Q: What does rVV10 give for SnNbS2Se2 [P-6m2] (at p = 2 GPa) (remark: without LO-TO splitting)?
A: The maximum zone-center phonon frequency (no LO-TO splitting) is 352 cm-1.

Task: estimate the DFT (r2SCAN) result for Rb2NaInI4 [P2/m] (+1.5% biaxial strain in the (100) plane).
Answer: calculated min. direct gap 3.225 eV

Q: What does DFT (PBEsol) give for BiAg5Ba2Se3S3 [Cm]?
A: The isotropic aggregate V_P is 3.488 km/s, the polycrystalline transverse sound velocity is 1.716 km/s and the Debye temperature from elastic constants is 199.6 K.

Q: What does PET-OMAD-S (machine-learned potential) give for ordered Cd0.6Zn0.4S [I-4m2]?
A: The volume is 22.4 Å3/atom.